Simulation summary

crystal & space group & system & method & remark & result \\
\hline
Ag2 Fe1 S3 Se1 Sn1 & Pmn2$_1$ & - & PET-OMat-S (machine-learned potential) & not the ground state & polycrystalline shear wave velocity 1.757 km/s; Debye characteristic temperature from elastic data 204.5 K \\
Nb2CuC & P63/mmc & (11-20) surface, 7.8 Å film & DFT-HSE06 & doubtful: it includes the strain energy of another functional's geometry & surface formation energy 2.34 J/m² \\
Pb$_4$SnS$_5$ (lead tin sulfide) & I4/m & (1 0 0) surface plane, 13.9 Å film & DFT-HSE06 & - & ionization potential (IP) 4.47 eV \\
As1 Cu3 S4 & Pmn2$_1$ & cadmium-on-arsenic substitution (Cd$_\text{As}$), 1 in 4 & DFT-PBEsol & - & mean density of states in a window of roughly ±0.4 eV centred on E$_F$ 0.420 states/eV per atom \\
Nb3Mo3CN5 & P3m1 & neutral N vacancy (site 5 of 5), 48-atom cell & DFT-r2SCAN & - & mean density of states in a window of roughly ±0.4 eV centred on E$_F$ 0.495 states/eV per atom \\
intermetallic Pt$_2$Ag & P3 & neutral silver vacancy (V$_\text{Ag}$) (next to 3 Ag and 9 Pt), 36-atom cell & DFT-PBEsol & - & mean density of states in a window of roughly ±0.4 eV centred on E$_F$ 0.899 states/eV per atom \\
WC-type NbN & - & - & DFT-r2SCAN & - & mean density of states in a window of roughly ±0.4 eV centred on E$_F$ 0.123 states/eV per atom \\
Ba2AlSnAs & P21/m & - & DFT-r2SCAN & - & atomic volume 36.5 Å³ per atom \\
Ba$_2$Sc$_2$O$_5$ (barium scandium oxide) & Ima2 & neutral oxygen vacancy (V$_\text{O}$) (6-fold site), 36-atom cell & DFT-PBEsol & doubtful: the moment doesn't fit the electron count, so bands are partly filled on this k-mesh & net spin magnetization integrated over the cell 1.889 μ_B; largest on-site spin moment 0.034 μ_B \\
HfGa2-type TiAl$_2$ & - & bismuth-on-titanium substitution (Bi$_\text{Ti}$), 1 in 8 & SCAN & - & mean density of states in a window of roughly ±0.4 eV centred on E$_F$ 0.500 states/eV per atom \\
PrCu9Cd2 & P4/mbm & (100) surface, 4.2 Å film & DFT-PBEsol & - & work function φ 4.51 eV \\
Sc4Ga2O & I4/mmm & - & SevenNet-l3i5 (machine-learned potential) & - & isotropic shear modulus μ (Hill approximation) 25.97 GPa; modulus of elasticity (Hill average) 70.87 GPa; single-crystal elastic constant C11 167.1 GPa; single-crystal elastic constant C12 77.04 GPa; single-crystal elastic constant C13 59.38 GPa; single-crystal elastic constant C33 97.04 GPa \\
C4 Mo1 Si3 & Cm & - & DFT-PBEsol & - & atomic volume 11.0 Å³ per atom \\
F2 O6 P2 Te1 & P$\bar{3}$ & nanosheet, 1 layer & SevenNet-l3i5+D3(BJ) (machine-learned potential) & - & cleavage energy E$_{cl}$ 0.26 J/m² \\
Ba4Zn2As2BiSb & Pm & - & DFT (LDA) & doubtful: it includes the strain energy of another functional's geometry & mixing enthalpy with respect to P21/m Ba$_2$ZnAsSb and P21/m Ba$_2$ZnAsBi 0.805 meV/atom \\
Zr2IrP & P21/m & - & PET-OMAD-S (machine-learned potential) & - & compression modulus 163 GPa \\